Calculations on Bi impurity in trigonal W$_{2}$C in #162 (element-rich limits at μ$_{i}$ = μ$_{i}$(pure element) or where a vacancy formation energy reaches zero, other compounds neglected) with RPBE on r2SCAN geometries (remark: the same calculation in r2SCAN missed its lab check; this route is in doubt) yield an equilibrium activation energy of diffusion by W vacancies, from its most stable site (W-rich) of 3.35 eV and an equilibrium activation energy of diffusion by W vacancies, from its most stable site (C-rich) of 3.30 eV.